Simulation summary

[r²SCAN+rVV10] MgLuRbSe3 (space group Cmcm): electron mass (along a) = 0.25 m_e, electron mass (along b) = 1.1 m_e, electron mass (along c) = 1.1 m_e
[r²SCAN+rVV10] Mo3Te4Se2 (space group P3m1): electron mass (in the ab plane) = 0.46 m_e
[r2SCAN] Cs3As5O9 (space group P31m): electron mass (in the ab plane) = 0.50 m_e, electron mass (along c) = 1.4 m_e
[r²SCAN+rVV10] Sn2GeS4 (space group P21/m): electron mass (at 3° from [101]) = 0.20 m_e, electron mass (along b) = 0.36 m_e, electron mass (at 17° from [10−1]) = 4.3 m_e